Calculated properties

crystal  space group  theory  result
Al₂C₂Sr  P3̄m1, no. 164  r2SCAN meta-GGA  mean Bader basin volume V_Bader of Sr 17.0 Å^3; mean Bader basin volume V_Bader of Al 4.9 Å^3; mean Bader basin volume V_Bader of C 21.9 Å^3
PdRuScZr  F4̄3m, no. 216  r2SCAN meta-GGA  mean Bader basin volume V_Bader of Sc 10.3 Å^3; mean Bader basin volume V_Bader of Zr 13.8 Å^3; mean Bader basin volume V_Bader of Ru 24.0 Å^3; mean Bader basin volume V_Bader of Pd 21.8 Å^3
Al₁₁PtY  C2/m, no. 12  r2SCAN meta-GGA  mean Bader basin volume V_Bader of Y 16.7 Å^3; mean Bader basin volume V_Bader of Pt 34.8 Å^3; mean Bader basin volume V_Bader of Al 15.3 Å^3
Hf₂In₃Mg₃  Pmmm, no. 47  r2SCAN meta-GGA  mean Bader basin volume V_Bader of Mg 7.1 Å^3; mean Bader basin volume V_Bader of Hf 26.5 Å^3; mean Bader basin volume V_Bader of In 31.3 Å^3
F₆InScSn  P3m1, no. 156  r2SCAN+rVV10  mean Bader basin volume V_Bader of Sc 8.3 Å^3; mean Bader basin volume V_Bader of In 26.6 Å^3; mean Bader basin volume V_Bader of Sn 23.0 Å^3; mean Bader basin volume V_Bader of F 15.2 Å^3
SrNbSi2O7  C2  r2SCAN meta-GGA  mean Bader basin volume V_Bader of Sr 16.3 Å^3; mean Bader basin volume V_Bader of Nb 10.9 Å^3; mean Bader basin volume V_Bader of Si 2.8 Å^3; mean Bader basin volume V_Bader of O 15.1 Å^3
Br₄HgSn₂  Cc, no. 9  r2SCAN+rVV10  mean Bader basin volume V_Bader of Hg 33.8 Å^3; mean Bader basin volume V_Bader of Sn 24.8 Å^3; mean Bader basin volume V_Bader of Br 37.5 Å^3
InSbSn  P6₃mc, no. 186  r2SCAN+rVV10  mean Bader basin volume V_Bader of In 26.0 Å^3; mean Bader basin volume V_Bader of Sn 27.9 Å^3; mean Bader basin volume V_Bader of Sb 33.6 Å^3
Cl₆NaPuRb₂  P2₁/c, no. 14  r2SCAN+U  mean Bader basin volume V_Bader of Rb 29.2 Å^3; mean Bader basin volume V_Bader of Na 9.2 Å^3; mean Bader basin volume V_Bader of Pu 20.2 Å^3; mean Bader basin volume V_Bader of Cl 36.3 Å^3
CsAgNpBr5  C2/c  r2SCAN+U  mean Bader basin volume V_Bader of Cs 41.2 Å^3; mean Bader basin volume V_Bader of Ag 25.5 Å^3; mean Bader basin volume V_Bader of Np 22.3 Å^3; mean Bader basin volume V_Bader of Br 42.7 Å^3
Rb4K2SbAs  P-6m2  r2SCAN+rVV10  mean Bader basin volume V_Bader of Rb 34.8 Å^3; mean Bader basin volume V_Bader of K 27.8 Å^3; mean Bader basin volume V_Bader of Sb 75.9 Å^3; mean Bader basin volume V_Bader of As 67.7 Å^3
C₂₄H₃₀N₆O₆S₂  P1̄, no. 2  r2SCAN+rVV10  mean Bader basin volume V_Bader of C 10.3 Å^3; mean Bader basin volume V_Bader of H 5.1 Å^3; mean Bader basin volume V_Bader of O 17.7 Å^3; mean Bader basin volume V_Bader of N 16.7 Å^3; mean Bader basin volume V_Bader of S 5.1 Å^3